Simulation summary

1. MoS$_{2}$SeTe$_{5}$VW$_{2}$ (space group P1): HSE06+D3(BJ) (remark: doubtful: it includes the strain energy of another functional's geometry) enthalpy of mixing ΔH$_{mix}$ from the Cm end members W$_{2}$Mo$_{2}$S$_{2}$Te$_{5}$Se and W$_{2}$V$_{2}$S$_{2}$Te$_{5}$Se 7.348 meV/atom